{"compound": "Ru2HfAl", "space_group": "Fm-3m", "method": "DFT (r2SCAN)", "remark": "metallic, and in good metals electrons carry most of the heat", "bulk over shear modulus": 2.40, "longitudinal sound speed [km/s]": 5.41, "transverse sound speed [km/s]": 2.80, "mean sound speed [km/s]": 3.14, "Debye temperature [K]": 378, "minimum lattice thermal conductivity [W/(m K)]": 1.0}
{"compound": "Ca3Ni3Ga", "space_group": "Cmcm, no. 63", "method": "DFT (r2SCAN)", "interband ε2 (0.5 eV)": 81, "interband ε2 (0.75 eV)": 40, "interband ε2 (1 eV)": 25, "interband ε2 (1.25 eV)": 21, "interband ε2 (1.5 eV)": 19, "interband ε2 (2 eV)": 13}
{"compound": "NbMnIrAl", "space_group": "F-43m, no. 216", "method": "hybrid DFT (HSE06)", "calculated band gap [eV]": 0.67}
{"compound": "indium sulfoiodide", "space_group": "P21/c, no. 14", "method": "r2SCAN + spin-orbit coupling", "valence spin splitting [meV]": 0.00, "valence spin splitting coefficient α [eV Å]": 0.00, "conduction spin splitting [meV]": 0.00, "conduction spin splitting coefficient α [eV Å]": 0.00}
{"compound": "RbAg3ZrS4", "space_group": "P-43m, no. 215", "method": "r2SCAN+rVV10", "quadrupole coupling size (S) [MHz]": 10.8, "highest NQR line (S) [MHz]": 5.38}
{"compound": "Sc3Ge2S", "space_group": "Immm, no. 71", "method": "DFT (r2SCAN)", "interband ε2 (0.5 eV)": 33, "interband ε2 (0.75 eV)": 21, "interband ε2 (1 eV)": 14, "interband ε2 (1.25 eV)": 16, "interband ε2 (1.5 eV)": 15, "interband ε2 (2 eV)": 11}
{"compound": "Ag14ZnIn", "space_group": "Amm2", "method": "DFT (r2SCAN)", "resistivity times mean free path along worst axis [×10⁻¹⁶ Ω m²]": 11.8}
{"compound": "La8RuAu2", "space_group": "C2/m", "method": "DFT (r2SCAN)", "volume [Å³/atom]": 31.2}
{"compound": "V4GaAsN2", "space_group": "P-6m2, no. 187", "method": "DFT (r2SCAN)", "mean Bader charge (V) [e]": 1.29, "mean Bader charge (Ga) [e]": -0.70, "mean Bader charge (As) [e]": -0.95, "mean Bader charge (N) [e]": -1.75}
{"compound": "Cr2Ti3Sn(PO4)6", "space_group": "P1, no. 1", "method": "r2SCAN+U", "nearest neighbours (P–O) [Å]": 1.50, "nearest neighbours (Ti–O) [Å]": 1.89, "nearest neighbours (Sn–O) [Å]": 1.98, "nearest neighbours (Cr–O) [Å]": 2.08}
{"compound": "GdMn2Ge2", "space_group": "I4/mmm, no. 139", "method": "DFT (r2SCAN)", "net moment [μB/atom]": 0.00, "experiment": "saturation moment per atom 0.72 μB (ThCr2Si2 type, 4.2 K, at 120 kOe)"}
{"compound": "Ba2ZnGeO", "space_group": "P21/m, no. 11", "method": "r2SCAN+rVV10", "gap slope with pressure [meV/GPa]": -2.7, "calculated gap slope with log volume [eV]": 0.13, "calculated least direct gap slope with log volume [eV]": 0.93, "hydrostatic bulk modulus [GPa]": 47.1}